Relaxed structures from a DFT study of these cases, among others:
- a bilayer of GaSe-type GaInS2 (S-Ga-In-S from the bottom) in AbbA BaaB stacking; sites lettered from the bottom, anions in capitals
- a bilayer of GaSe-type GaInS2 (S-Ga-In-S from the bottom) in AbbA CbbC stacking; sites lettered from the bottom, anions in capitals
- a bilayer of GaSe-type GaInS2 (S-Ga-In-S from the bottom) midway between AbbA BaaB and AbbA CbbC stacking; sites lettered from the bottom, anions in capitals
- a bilayer of GaSe-type GaInS2 (S-Ga-In-S from the bottom) in AbbA AccA stacking; sites lettered from the bottom, anions in capitals
- a bilayer of GaSe-type GaInS2 (S-Ga-In-S from the bottom) sliding from AbbA BaaB to AbbA CbbC stacking; sites lettered from the bottom, anions in capitals
- a bilayer of GaSe-type GaInS2 (S-Ga-In-S from the bottom) with its upper layer shifted 1/6 of the cell's long diagonal from AbbA AccA stacking; sites lettered from the bottom, anions in capitals
- a bilayer of GaSe-type GaInS2 (S-Ga-In-S from the bottom) with its upper layer shifted 5/12 of the cell's long diagonal from AbbA AccA stacking; sites lettered from the bottom, anions in capitals
- a bilayer of GaSe-type GaInS2 (S-Ga-In-S from the bottom) with its upper layer shifted 7/12 of the cell's long diagonal from AbbA AccA stacking; sites lettered from the bottom, anions in capitals

They can include metastable forms, forms that only their symmetry keeps from distorting, and reference structures, such as a clean host or a free molecule. Many lattices were held, and may come from another functional.

A free-standing sheet (1 Ga, 1 In and 2 S atoms), relaxed in r2SCAN+rVV10 with the lattice free:
4
Lattice="3.2124 -1.8547 0 3.2124 1.8547 0 0 0 19" pbc="T T F"
S 0 0 7.046
Ga 2.142 0 8.07
In 2.142 0 10.689
S 0 0 11.953

A free-standing sheet (2 Ga, 2 In and 4 S atoms), relaxed in r2SCAN+rVV10:
8
Lattice="3.2124 -1.8547 0 3.2124 1.8547 0 0 0 28" pbc="T T F"
S 0 0 7.208
Ga 2.142 0 8.231
In 2.142 0 10.849
S 0 0 12.115
S 0 0 15.887
Ga 4.283 0 16.909
In 4.283 0 19.527
S 0 0 20.792

A free-standing sheet (2 Ga, 2 In and 4 S atoms), relaxed in r2SCAN+rVV10 with the layers' lateral shift held:
8
Lattice="3.2124 -1.8547 0 3.2124 1.8547 0 0 0 28" pbc="T T F"
S 0.016 0 7.351
Ga 2.159 0 8.373
In 2.127 0 10.992
S 6.407 0 12.258
S 1.088 0 15.744
Ga 5.367 0 16.766
In 5.339 0 19.385
S 1.056 0 20.649

A free-standing sheet (2 Ga, 2 In and 4 S atoms), relaxed in r2SCAN+rVV10:
8
Lattice="3.2124 -1.8547 0 3.2124 1.8547 0 0 0 28" pbc="T T F"
S 0 0 7.531
Ga 2.142 0 8.553
In 2.142 0 11.172
S 0 0 12.436
S 2.142 0 15.565
Ga 0 0 16.586
In 0 0 19.205
S 2.142 0 20.469

A free-standing sheet (2 Ga, 2 In and 4 S atoms), relaxed in r2SCAN+rVV10 with the layers' lateral shift held:
8
Lattice="3.2124 -1.8547 0 3.2124 1.8547 0 0 0 28" pbc="T T F"
S 6.417 0 7.505
Ga 2.134 0 8.528
In 2.149 0 11.147
S 0.008 0 12.41
S 2.668 0 15.591
Ga 0.527 0 16.611
In 0.544 0 19.23
S 2.686 0 20.495

A free-standing sheet (2 Ga, 2 In and 4 S atoms), relaxed in r2SCAN+rVV10 with the layers' lateral shift held:
8
Lattice="3.2124 -1.8547 0 3.2124 1.8547 0 0 0 28" pbc="T T F"
S 6.422 0 7.483
Ga 2.139 0 8.505
In 2.146 0 11.124
S 0.002 0 12.388
S 3.21 0 15.613
Ga 1.067 0 16.634
In 1.074 0 19.253
S 3.215 0 20.518

A free-standing sheet (2 Ga, 2 In and 4 S atoms), relaxed in r2SCAN+rVV10 with the layers' lateral shift held:
8
Lattice="3.2124 -1.8547 0 3.2124 1.8547 0 0 0 28" pbc="T T F"
S 0.005 0 7.513
Ga 2.147 0 8.536
In 2.138 0 11.155
S 6.418 0 12.418
S 3.755 0 15.583
Ga 1.61 0 16.604
In 1.601 0 19.223
S 3.743 0 20.487

A free-standing sheet (2 Ga, 2 In and 4 S atoms), relaxed in r2SCAN+rVV10:
8
Lattice="3.2124 -1.8547 0 3.2124 1.8547 0 0 0 28" pbc="T T F"
S 0 0 7.551
Ga 2.142 0 8.574
In 2.142 0 11.193
S 0 0 12.457
S 4.283 0 15.544
Ga 2.142 0 16.565
In 2.142 0 19.184
S 4.283 0 20.449

A free-standing sheet (2 Ga, 2 In and 4 S atoms), relaxed in r2SCAN+rVV10 with the layers' lateral shift held:
8
Lattice="3.2124 -1.8547 0 3.2124 1.8547 0 0 0 28" pbc="T T F"
S 6.412 0 7.35
Ga 2.128 0 8.372
In 2.153 0 10.991
S 0.015 0 12.257
S 5.337 0 15.745
Ga 3.2 0 16.767
In 3.227 0 19.386
S 5.369 0 20.65

A free-standing sheet (1 Ga, 1 In and 2 S atoms), relaxed in r2SCAN+rVV10:
4
Lattice="3.2124 -1.8547 0 3.2124 1.8547 0 0 0 28" pbc="T T F"
S 0 0 11.547
Ga 2.142 0 12.57
In 2.142 0 15.189
S 0 0 16.453

A free-standing sheet (1 Ga, 1 In and 2 S atoms), relaxed in rev-vdW-DF2 with the lattice free:
4
Lattice="3.2338 -1.867 0 3.2338 1.867 0 0 0 19" pbc="T T F"
S 0 0 7.023
Ga 2.156 0 8.064
In 2.156 0 10.697
S 0 0 11.975

A free-standing sheet (2 Ga, 2 In and 4 S atoms), relaxed in rev-vdW-DF2:
8
Lattice="3.2338 -1.867 0 3.2338 1.867 0 0 0 28" pbc="T T F"
S 0 0 7.201
Ga 2.156 0 8.241
In 2.156 0 10.875
S 0 0 12.157
S 0 0 15.845
Ga 4.312 0 16.886
In 4.312 0 19.52
S 0 0 20.799

A free-standing sheet (2 Ga, 2 In and 4 S atoms), relaxed in rev-vdW-DF2 with the layers' lateral shift held:
8
Lattice="3.2338 -1.867 0 3.2338 1.867 0 0 0 28" pbc="T T F"
S 0.016 0 7.338
Ga 2.171 0 8.378
In 2.142 0 11.011
S 6.45 0 12.293
S 1.096 0 15.709
Ga 5.404 0 16.749
In 5.373 0 19.383
S 1.061 0 20.662

A free-standing sheet (2 Ga, 2 In and 4 S atoms), relaxed in rev-vdW-DF2:
8
Lattice="3.2338 -1.867 0 3.2338 1.867 0 0 0 28" pbc="T T F"
S 0 0 7.514
Ga 2.156 0 8.554
In 2.156 0 11.188
S 0 0 12.467
S 2.156 0 15.533
Ga 0 0 16.574
In 0 0 19.208
S 2.156 0 20.487

A free-standing sheet (2 Ga, 2 In and 4 S atoms), relaxed in rev-vdW-DF2 with the layers' lateral shift held:
8
Lattice="3.2338 -1.867 0 3.2338 1.867 0 0 0 28" pbc="T T F"
S 6.46 0 7.485
Ga 2.148 0 8.524
In 2.164 0 11.159
S 0.008 0 12.439
S 2.687 0 15.562
Ga 0.531 0 16.603
In 0.547 0 19.237
S 2.703 0 20.516

A free-standing sheet (2 Ga, 2 In and 4 S atoms), relaxed in rev-vdW-DF2 with the layers' lateral shift held:
8
Lattice="3.2338 -1.867 0 3.2338 1.867 0 0 0 28" pbc="T T F"
S 6.466 0 7.469
Ga 2.154 0 8.509
In 2.159 0 11.143
S 0.001 0 12.423
S 3.233 0 15.577
Ga 1.075 0 16.618
In 1.08 0 19.252
S 3.235 0 20.531

A free-standing sheet (2 Ga, 2 In and 4 S atoms), relaxed in rev-vdW-DF2 with the layers' lateral shift held:
8
Lattice="3.2338 -1.867 0 3.2338 1.867 0 0 0 28" pbc="T T F"
S 0.006 0 7.508
Ga 2.162 0 8.548
In 2.152 0 11.182
S 6.46 0 12.462
S 3.781 0 15.539
Ga 1.621 0 16.579
In 1.61 0 19.213
S 3.766 0 20.492

A free-standing sheet (2 Ga, 2 In and 4 S atoms), relaxed in rev-vdW-DF2:
8
Lattice="3.2338 -1.867 0 3.2338 1.867 0 0 0 28" pbc="T T F"
S 0 0 7.546
Ga 2.156 0 8.585
In 2.156 0 11.22
S 0 0 12.499
S 4.312 0 15.501
Ga 2.156 0 16.542
In 2.156 0 19.176
S 4.312 0 20.455

A free-standing sheet (2 Ga, 2 In and 4 S atoms), relaxed in rev-vdW-DF2 with the layers' lateral shift held:
8
Lattice="3.2338 -1.867 0 3.2338 1.867 0 0 0 28" pbc="T T F"
S 6.453 0 7.338
Ga 2.142 0 8.378
In 2.168 0 11.012
S 0.017 0 12.294
S 5.372 0 15.708
Ga 3.221 0 16.749
In 3.248 0 19.383
S 5.405 0 20.662

A free-standing sheet (1 Ga, 1 In and 2 S atoms), relaxed in rev-vdW-DF2:
4
Lattice="3.2338 -1.867 0 3.2338 1.867 0 0 0 28" pbc="T T F"
S 0 0 11.524
Ga 2.156 0 12.564
In 2.156 0 15.197
S 0 0 16.476

A free-standing sheet (1 Ga, 1 In and 2 S atoms), relaxed in optB86b-vdW with the lattice free:
4
Lattice="3.2249 -1.8619 0 3.2249 1.8619 0 0 0 19" pbc="T T F"
S 0 0 7.022
Ga 2.15 0 8.066
In 2.15 0 10.694
S 0 0 11.977

A free-standing sheet (2 Ga, 2 In and 4 S atoms), relaxed in optB86b-vdW:
8
Lattice="3.2249 -1.8619 0 3.2249 1.8619 0 0 0 28" pbc="T T F"
S 0 0 7.202
Ga 2.15 0 8.246
In 2.15 0 10.874
S 0 0 12.161
S 0 0 15.84
Ga 4.3 0 16.884
In 4.3 0 19.513
S 0 0 20.797

A free-standing sheet (2 Ga, 2 In and 4 S atoms), relaxed in optB86b-vdW with the layers' lateral shift held:
8
Lattice="3.2249 -1.8619 0 3.2249 1.8619 0 0 0 28" pbc="T T F"
S 0.017 0 7.336
Ga 2.166 0 8.379
In 2.135 0 11.008
S 6.431 0 12.294
S 1.094 0 15.707
Ga 5.39 0 16.751
In 5.358 0 19.38
S 1.058 0 20.664

A free-standing sheet (2 Ga, 2 In and 4 S atoms), relaxed in optB86b-vdW:
8
Lattice="3.2249 -1.8619 0 3.2249 1.8619 0 0 0 28" pbc="T T F"
S 0 0 7.513
Ga 2.15 0 8.556
In 2.15 0 11.185
S 0 0 12.47
S 2.15 0 15.531
Ga 0 0 16.574
In 0 0 19.203
S 2.15 0 20.487

A free-standing sheet (2 Ga, 2 In and 4 S atoms), relaxed in optB86b-vdW with the layers' lateral shift held:
8
Lattice="3.2249 -1.8619 0 3.2249 1.8619 0 0 0 28" pbc="T T F"
S 6.442 0 7.481
Ga 2.142 0 8.524
In 2.158 0 11.153
S 0.008 0 12.438
S 2.679 0 15.563
Ga 0.53 0 16.606
In 0.546 0 19.235
S 2.695 0 20.52

A free-standing sheet (2 Ga, 2 In and 4 S atoms), relaxed in optB86b-vdW with the layers' lateral shift held:
8
Lattice="3.2249 -1.8619 0 3.2249 1.8619 0 0 0 28" pbc="T T F"
S 6.448 0 7.466
Ga 2.148 0 8.509
In 2.153 0 11.138
S 0.001 0 12.423
S 3.224 0 15.578
Ga 1.072 0 16.621
In 1.077 0 19.25
S 3.227 0 20.534

A free-standing sheet (2 Ga, 2 In and 4 S atoms), relaxed in optB86b-vdW with the layers' lateral shift held:
8
Lattice="3.2249 -1.8619 0 3.2249 1.8619 0 0 0 28" pbc="T T F"
S 0.006 0 7.502
Ga 2.156 0 8.545
In 2.146 0 11.175
S 6.442 0 12.459
S 3.771 0 15.541
Ga 1.617 0 16.585
In 1.606 0 19.214
S 3.756 0 20.498

A free-standing sheet (2 Ga, 2 In and 4 S atoms), relaxed in optB86b-vdW:
8
Lattice="3.2249 -1.8619 0 3.2249 1.8619 0 0 0 28" pbc="T T F"
S 0 0 7.541
Ga 2.15 0 8.584
In 2.15 0 11.213
S 0 0 12.497
S 4.3 0 15.503
Ga 2.15 0 16.546
In 2.15 0 19.176
S 4.3 0 20.46

A free-standing sheet (2 Ga, 2 In and 4 S atoms), relaxed in optB86b-vdW with the layers' lateral shift held:
8
Lattice="3.2249 -1.8619 0 3.2249 1.8619 0 0 0 28" pbc="T T F"
S 6.435 0 7.336
Ga 2.135 0 8.379
In 2.162 0 11.008
S 0.017 0 12.295
S 5.357 0 15.707
Ga 3.212 0 16.75
In 3.24 0 19.379
S 5.391 0 20.663

A free-standing sheet (1 Ga, 1 In and 2 S atoms), relaxed in optB86b-vdW:
4
Lattice="3.2249 -1.8619 0 3.2249 1.8619 0 0 0 28" pbc="T T F"
S 0 0 11.522
Ga 2.15 0 12.566
In 2.15 0 15.194
S 0 0 16.478

A free-standing sheet (1 Ga, 1 In and 2 S atoms), relaxed in LDA with the lattice free:
4
Lattice="3.17 -1.8302 0 3.17 1.8302 0 0 0 19" pbc="T T F"
S 0 0 7.061
Ga 2.113 0 8.088
In 2.113 0 10.67
S 0 0 11.94

A free-standing sheet (2 Ga, 2 In and 4 S atoms), relaxed in LDA:
8
Lattice="3.17 -1.8302 0 3.17 1.8302 0 0 0 27" pbc="T T F"
S 0 0 6.8
Ga 2.113 0 7.827
In 2.113 0 10.409
S 0 0 11.683
S 0 0 15.319
Ga 4.227 0 16.348
In 4.227 0 18.929
S 0 0 20.2

A free-standing sheet (2 Ga, 2 In and 4 S atoms), relaxed in LDA with the layers' lateral shift held:
8
Lattice="3.17 -1.8302 0 3.17 1.8302 0 0 0 27" pbc="T T F"
S 0.011 0 6.942
Ga 2.124 0 7.97
In 2.103 0 10.552
S 6.328 0 11.825
S 1.07 0 15.177
Ga 5.294 0 16.205
In 5.272 0 18.787
S 1.045 0 20.057

A free-standing sheet (2 Ga, 2 In and 4 S atoms), relaxed in LDA:
8
Lattice="3.17 -1.8302 0 3.17 1.8302 0 0 0 27" pbc="T T F"
S 0 0 7.143
Ga 2.113 0 8.17
In 2.113 0 10.752
S 0 0 12.025
S 2.113 0 14.976
Ga 0 0 16.005
In 0 0 18.587
S 2.113 0 19.858

A free-standing sheet (2 Ga, 2 In and 4 S atoms), relaxed in LDA with the layers' lateral shift held:
8
Lattice="3.17 -1.8302 0 3.17 1.8302 0 0 0 27" pbc="T T F"
S 6.333 0 7.112
Ga 2.106 0 8.139
In 2.12 0 10.721
S 0.007 0 11.994
S 2.634 0 15.007
Ga 0.521 0 16.036
In 0.535 0 18.618
S 2.649 0 19.888

A free-standing sheet (2 Ga, 2 In and 4 S atoms), relaxed in LDA with the layers' lateral shift held:
8
Lattice="3.17 -1.8302 0 3.17 1.8302 0 0 0 27" pbc="T T F"
S 6.338 0 7.091
Ga 2.111 0 8.118
In 2.117 0 10.7
S 0.002 0 11.973
S 3.168 0 15.028
Ga 1.054 0 16.057
In 1.059 0 18.639
S 3.172 0 19.909

A free-standing sheet (2 Ga, 2 In and 4 S atoms), relaxed in LDA with the layers' lateral shift held:
8
Lattice="3.17 -1.8302 0 3.17 1.8302 0 0 0 27" pbc="T T F"
S 0.005 0 7.133
Ga 2.118 0 8.161
In 2.111 0 10.743
S 6.334 0 12.016
S 3.705 0 14.985
Ga 1.588 0 16.014
In 1.58 0 18.596
S 3.693 0 19.867

A free-standing sheet (2 Ga, 2 In and 4 S atoms), relaxed in LDA:
8
Lattice="3.17 -1.8302 0 3.17 1.8302 0 0 0 27" pbc="T T F"
S 0 0 7.186
Ga 2.113 0 8.214
In 2.113 0 10.796
S 0 0 12.068
S 4.227 0 14.933
Ga 2.113 0 15.962
In 2.113 0 18.543
S 4.227 0 19.814

A free-standing sheet (2 Ga, 2 In and 4 S atoms), relaxed in LDA with the layers' lateral shift held:
8
Lattice="3.17 -1.8302 0 3.17 1.8302 0 0 0 27" pbc="T T F"
S 6.331 0 6.94
Ga 2.105 0 7.968
In 2.12 0 10.549
S 0.01 0 11.823
S 5.272 0 15.179
Ga 3.162 0 16.208
In 3.179 0 18.789
S 5.293 0 20.06

A free-standing sheet (1 Ga, 1 In and 2 S atoms), relaxed in LDA:
4
Lattice="3.17 -1.8302 0 3.17 1.8302 0 0 0 27" pbc="T T F"
S 0 0 11.06
Ga 2.113 0 12.088
In 2.113 0 14.669
S 0 0 15.94

A free-standing sheet (2 Ga, 2 In and 4 S atoms), relaxed in r2SCAN+rVV10 with the layers' lateral shift held:
8
Lattice="3.2124 -1.8547 0 3.2124 1.8547 0 0 0 28" pbc="T T F"
S 3.21 1.841 7.422
Ga 2.138 -0.015 8.444
In 2.145 0.013 11.063
S 3.215 -1.838 12.328
S 3.212 0.448 15.674
Ga 1.07 0.452 16.695
In 1.072 0.477 19.314
S 3.213 0.477 20.578
